Within DFT-r2SCAN, Li2CaPuS4 in I-4m2 is found to have a Pu–S nearest-neighbor distance of 2.63 angstrom, a Ca–S nearest-neighbor distance of 2.74 angstrom and a Li–S nearest-neighbor distance of 2.74 angstrom.

Within r2SCAN+rVV10, K$_{2}$Li$_{2}$NpSe$_{4}$ in C2/m is found to have a Li–Se nearest-neighbor distance of 2.52 angstrom, a Np–Se nearest-neighbor distance of 2.82 angstrom and a K–Se nearest-neighbor distance of 3.36 angstrom.

SrSc$_{2}$MgAu$_{4}$ in R-3m was studied in DFT-r2SCAN, where its Mg–Au nearest-neighbor distance equals 2.71 angstrom, its Sc–Au nearest-neighbor distance equals 2.83 angstrom and its Sr–Au nearest-neighbor distance equals 3.30 angstrom.

Ag$_{5}$Al$_{2}$ in C2/m was studied in DFT-r2SCAN, where its Ag–Al nearest-neighbor distance equals 2.75 angstrom.

Ca$_{2}$PtB$_{10}$ in Pbam was studied in DFT-r2SCAN, where its B–B nearest-neighbor distance equals 1.68 angstrom, its Pt–B nearest-neighbor distance equals 2.22 angstrom and its Ca–B nearest-neighbor distance equals 2.91 angstrom.

Li$_{2}$AuSn$_{2}$ in I4$_{1}$/amd was studied in DFT-r2SCAN, where its Li–Au nearest-neighbor distance equals 2.72 angstrom and its Au–Sn nearest-neighbor distance equals 2.75 angstrom.

Within DFT-r2SCAN, PtAu2Sn2Sb2 in C2/m is found to have a Pt–Sb nearest-neighbor distance of 2.71 angstrom, an Au–Sb nearest-neighbor distance of 2.73 angstrom and a Pt–Sn nearest-neighbor distance of 2.76 angstrom.

TaOBr$_{3}$ in C2/m was studied in r2SCAN+rVV10, where its Ta–O nearest-neighbor distance equals 1.92 angstrom and its Ta–Br nearest-neighbor distance equals 2.43 angstrom.

Within r2SCAN+U, SrLaCuGaO$_{5}$ in Cm is found to have a Ga–O nearest-neighbor distance of 1.82 angstrom, a Cu–O nearest-neighbor distance of 1.93 angstrom, a La–O nearest-neighbor distance of 2.41 angstrom and a Sr–O nearest-neighbor distance of 2.50 angstrom.

Within DFT-r2SCAN, TiPd2 in Immm is found to have a Ti–Pd nearest-neighbor distance of 2.68 angstrom.

Within DFT-r2SCAN, La$_{5}$Ga$_{2}$Ge$_{5}$ in C2/m is found to have a Ga–Ge nearest-neighbor distance of 2.49 angstrom, a Ge–Ge nearest-neighbor distance of 2.82 angstrom and a La–Ge nearest-neighbor distance of 3.10 angstrom.

ponomarevite (K$_{4}$Cu$_{4}$OCl$_{10}$) was studied in DFT-r2SCAN, where its Cu–O nearest-neighbor distance equals 1.92 angstrom, its Cu–Cl nearest-neighbor distance equals 2.24 angstrom and its K–Cl nearest-neighbor distance equals 3.07 angstrom.

K$_{3}$Np$_{2}$PuSe$_{6}$ in C2/m was studied in r2SCAN+rVV10, where its Pu–Se nearest-neighbor distance equals 2.94 angstrom, its Np–Se nearest-neighbor distance equals 2.95 angstrom and its K–Se nearest-neighbor distance equals 3.29 angstrom.

Within r2SCAN+U, Li$_{4}$Mn$_{2}$Ti$_{3}$V$_{3}$O$_{16}$ in P1 is found to have a V–O nearest-neighbor distance of 1.74 angstrom, a Li–O nearest-neighbor distance of 1.79 angstrom, a Ti–O nearest-neighbor distance of 1.81 angstrom and a Mn–O nearest-neighbor distance of 2.09 angstrom.

Within DFT-r2SCAN, Zr$_{2}$Rh$_{3}$Ga$_{9}$ in Cmcm is found to have a Rh–Ga nearest-neighbor distance of 2.49 angstrom and a Zr–Ga nearest-neighbor distance of 2.92 angstrom.

Within DFT-r2SCAN, CeAl$_{2}$Ge$_{2}$ in P-3m1 is found to have an Al–Ge nearest-neighbor distance of 2.55 angstrom and a Ce–Ge nearest-neighbor distance of 3.10 angstrom.

Rb$_{2}$Np$_{3}$IrO$_{12}$ in P1 was studied in r2SCAN+U, where its Ir–O nearest-neighbor distance equals 1.94 angstrom, its Np–O nearest-neighbor distance equals 1.96 angstrom and its Rb–O nearest-neighbor distance equals 2.98 angstrom.

Within DFT-r2SCAN, ZrCoAl$_{5}$ in P4/mmm is found to have a Co–Al nearest-neighbor distance of 2.42 angstrom, an Al–Al nearest-neighbor distance of 2.58 angstrom and a Zr–Al nearest-neighbor distance of 2.89 angstrom.

Sc3CoAl3Sn2 in P-62m was studied in DFT-r2SCAN, where its Co–Al nearest-neighbor distance equals 2.55 angstrom, its Sc–Co nearest-neighbor distance equals 2.63 angstrom and its Al–Sn nearest-neighbor distance equals 2.80 angstrom.

NaRhTeO$_{6}$ in P-31c was studied in DFT-r2SCAN, where its Te–O nearest-neighbor distance equals 1.94 angstrom, its Rh–O nearest-neighbor distance equals 1.96 angstrom and its Na–O nearest-neighbor distance equals 2.42 angstrom.

Within DFT-r2SCAN, YRhCuAu in Pmmm is found to have a Cu–Au nearest-neighbor distance of 2.79 angstrom and an Y–Rh nearest-neighbor distance of 2.79 angstrom.

Ba$_{2}$Rh$_{5}$Ge$_{4}$ in Fmmm was studied in DFT-r2SCAN, where its Rh–Ge nearest-neighbor distance equals 2.45 angstrom and its Ba–Ge nearest-neighbor distance equals 3.41 angstrom.

CaMnAl$_{4}$ in Pmma was studied in DFT-r2SCAN, where its Mn–Al nearest-neighbor distance equals 2.40 angstrom and its Ca–Mn nearest-neighbor distance equals 2.93 angstrom.

La3YSb4 in Cmmm was studied in r2SCAN+rVV10, where its Y–Sb nearest-neighbor distance equals 3.17 angstrom and its La–Sb nearest-neighbor distance equals 3.22 angstrom.